DFT results

hydroxylated (001) face of monoclinic-phase HfO2 bearing 7.6 bridging OH groups per square nanometer, F atom (bonded to C; F-C 1.34 Å; one of 3 alike) of intact adsorbed hexafluoroacetylacetone (enol), adsorbed at a surface density of 0.95 × 10¹⁴ per cm² by r²SCAN ΔSCF on r²SCAN+rVV10 geometries (remark: not checked against measurements; at best metastable, as a reacted form is lower) => core-level F 1s binding-energy shift relative to F bonded to C in gaseous Hhfac, a mean over 3 such atoms -1.42 eV, initial-state part of the F 1s shift (relative to F bonded to C in gaseous Hhfac, a mean over 3 such atoms) -0.52 eV, final-state (screening) part of the F 1s shift (relative to F bonded to C in gaseous Hhfac, a mean over 3 such atoms) -0.90 eV